{"formula": "tetragonal Al1 In2 Zr1(100) surface", "sg": "I4/mmm", "case": "thickness t = 8.2 Å", "xc": "DFT-PBEsol", "work function [eV]": 4.22}
{"formula": "tetragonal Na1 O2 Tl1(001) surface", "sg": "I41/amd", "case": "thickness t = 9.4 Å", "xc": "GAM", "remark": "doubtful", "work function [eV]": 5.19}
{"formula": "triclinic Mo13 W2(110) surface", "sg": "P-1", "case": "thickness t = 8.4 Å", "xc": "HISS", "remark": "doubtful: a label or description may not fit the structure that was computed", "work function [eV]": 3.57}
{"formula": "Au1 Cu1 Si2 Y1", "case": "(100) surface slab, thickness ≈ 10 Å, Cd substituted for the outermost Au", "xc": "DFT-r2SCAN", "work function [eV]": 4.43}